Q: What does r2SCAN with the gap of VASP's r2SCAN, with independent particles give for MgPdF₆ [P312] (gap: own, wavelength: 250, period: 100, width: 30, height: 150)?
A: The film refractive index at 250 nm is 2.24 and the imaginary part of the film's refractive index at 250 nm is 0.84.

Q: What does r2SCAN with the gap of HSE06, with independent particles give for InTi₂O₅ [C2/m] (gap: HSE06, wavelength: 250, period: 100, width: 30, height: 150)?
A: The film refractive index at 250 nm is 2.79 and the imaginary part of the film's refractive index at 250 nm is 1.22.